DFT results

Crystal, Symmetry, Functional, Formation energy from the elements [eV atom⁻¹]
Pb₃Mo₂Sb, Fmm2, DFT (r2SCAN), 0.3
HgCdMg₂Te₄, I4̄, DFT (r2SCAN), -0.7